We ran hybrid DFT (HSE06) on C substituting for Si close to the interface of SiO₂ with the polar 4H-SiC surfaces (0.8 Å into the 4H-SiC from interface 1, the Si face, (0001), of 4H-SiC against SiO2, at a site bonded to 3 C + 1 O) (remark: one site in one model; not converged with the cell's size; this method missed its lab check) and found that its Fermi level above the 4H-SiC VBM at which charge states 0 and -2 have equal formation energy is 2.99 eV, its E_CBM − ε(0/-2) in 4H-SiC is 0.15 eV, its (0/-2) charge transition level above the a-SiO₂ VBM is 5.16 eV and its trap level (0/-2) below E_C of a-SiO₂ is 2.31 eV.